DFT results

ωB97M-V//ωB97X-D3(BJ) run on gas-phase dissociation BMe2(OMe)⁺ → BMe2 + OCH3⁺ (rearranged) (remark: not checked against measurements) finished: dissociation energy at 0 K = 3.46 eV
ωB97M-V//ωB97X-D3(BJ) run on gas-phase dissociation HfF4(CO)⁺ (in loosely held pieces) → HfF4 + CO⁺ (remark: not checked against measurements; DFT may falsely share the charge between the ion's pieces) finished: dissociation energy at 0 K = 2.07 eV
ωB97M-V//ωB97X-D3(BJ) run on gas-phase dissociation Hf(NMe2)2(OEt)⁺ → Hf(NMe2)2⁺ + OEt (remark: not checked against measurements; a structure keeps a stray imaginary mode) finished: dissociation energy at 0 K = 5.29 eV
ωB97M-V//ωB97X-D3(BJ) run on the gas-phase dissociation MoCpF2⁻ → MoF2⁻ + Cp (remark: not checked against measurements; a ground state's spin is unsure) finished: dissociation energy at 0 K = 3.61 eV
ωB97M-V//ωB97X-D3(BJ) run on gas-phase reaction CHFClI⁻ (weakly bound complex) → CHClI + F⁻ (remark: not checked against measurements) finished: dissociation energy at 0 K = 2.56 eV
ωB97M-V//ωB97X-D3(BJ) run on the gas-phase dissociation TiCl3(OMe)⁻ → TiCl2(OMe) + Cl⁻ (remark: not checked against measurements; unsure, as CCSD(T) disagrees) finished: dissociation energy at 0 K = 2.63 eV
ωB97M-V//ωB97X-D3(BJ) run on gas-phase dissociation RuMeCl3⁻ → RuMeCl2 + Cl⁻ (remark: not checked against measurements; a ground state's spin is unsure) finished: dissociation energy at 0 K = 2.29 eV
ωB97M-V//ωB97X-D3(BJ) run on gas-phase elimination of an atomic fluorine anion from MoF5(NH2)⁻ to leave MoF4(NH2) (remark: not checked against measurements) finished: dissociation energy at 0 K = 3.43 eV
ωB97M-V//ωB97X-D3(BJ) run on the gas-phase dissociation GaCl3(thf)⁻ (in loosely held pieces) → GaCl2(thf)⁻ (as loosely held pieces) + Cl, thf: tetrahydrofuran (remark: not checked against measurements) finished: dissociation energy at 0 K = 2.90 eV
ωB97M-V//ωB97X-D3(BJ) run on gas-phase dissociation Zr(OEt)3⁻ → Zr(OEt)2 + OEt⁻ (remark: not checked against measurements; a ground state's spin is unsure; spin-contaminated) finished: dissociation energy at 0 K = 3.79 eV
ωB97M-V//ωB97X-D3(BJ) run on the gas-phase dissociation Ti(NMe2)(OH)2⁺ → Ti(OH)2 + NMe2⁺ (remark: not checked against measurements; unsure, as CCSD(T) disagrees; a ground state's spin is unsure; the ion is taken intact, though it has a lower isomer) finished: dissociation energy at 0 K = 5.64 eV
ωB97M-V//ωB97X-D3(BJ) run on the gas-phase dissociation TiF(OH)3⁺ → TiF(OH)2 + OH⁺ (remark: not checked against measurements) finished: dissociation energy at 0 K = 6.49 eV